Calculated properties

We ran MS0 on a neutral missing selenium atom (VSe) in rhombohedral As3Se2 (#166) (simulation box of 35 atoms) and found that its N(E) within ~0.4 eV of E_F is 0.337 states/eV per atom.
We ran HSE06 on a neutral missing gallium atom (VGa) (site 3 of 5) in monoclinic Ga5InP4As2 (#6) (simulation box of 24 atoms) and found that its calculated largest E_g near the Fermi energy is 0.232 eV and its calculated HOMO-LUMO gap is 0.000 eV.
When a hexagonal CoRu2Mo(11-20) slab (#187) (6.7-Å-thick slab) is calculated with WC, the calculated E_g is 0.00 eV.
We ran r2SCAN+rVV10 on zinc incorporated on the copper sublattice (ZnCu) in tetragonal Al2CuIr2FeTi2 (#115) (1 out of 4) and found that its N(E) within ~0.4 eV of E_F is 0.379 states/eV per atom.
When a neutral missing oxygen atom (VO) (site 1 of 3) in trigonal ZnMg5O6 (#164) (48-atom supercell, referenced to the pure elements) is calculated with r2SCAN, the defect formation energy is 7.38 eV.
We ran PBEsol on vanadium incorporated on the cadmium sublattice in cubic CdS (#216) (1 out of 16) and found that its largest single-site spin moment (m_max) is 2.127 μB.
We ran BLYP on the (100) surface of Co8Al (I4/mmm) (11.1 Å film) and found that its N(E) within ~0.2 eV of E_F is 1.163 states/eV per atom, its spin polarisation near the Fermi level is -67.45 % and its largest single-site spin moment (m_max) is 1.842 μB.
We ran PBEsol on a tetragonal AlIn3Pd4(110) slab (#123) (6.6-Å-thick slab) and found that its N(E) within ~0.2 eV of E_F is 0.506 states/eV per atom.